We ran transition-state theory on rev-vdW-DF2//r2SCAN+rVV10 (no better than guessing on published processes) on the initial uptake of RuO4 after the inhibitor benzenethiol (100 Pa; a layer with a one-molecule gap in each cell wherever it stays) on bare TiN(100) versus amorphous SiO2 with 4.1 OH per nm² (precursor at 10 Pa) (remark: this method missed its lab check on sticking probabilities; first steps on ideal surfaces, not a film's selectivity; one patch of a glass that a learned potential made; the limits are for a further step that takes 1 s or no time; the slab has a lower form; this approach missed its lab check on selectivity; uptake on TiN(100) is rough) and found that its lower limit of log10(uptake rate on TiN(100) / uptake rate on SiO2) at 150 °C is 12.2, its lower limit of log10(uptake rate on TiN(100) / uptake rate on SiO2) at 250 °C is 10.7, its lower limit of log10(uptake rate on TiN(100) / uptake rate on SiO2) at 350 °C is 9.6, its upper limit of log10 of the uptake rate on TiN(100) over that on SiO2 at 150 °C is 24.7, its upper limit of log10 of the uptake rate on TiN(100) over that on SiO2 at 250 °C is 23.1 and its upper limit of log10 of the uptake rate on TiN(100) over that on SiO2 at 350 °C is 21.9.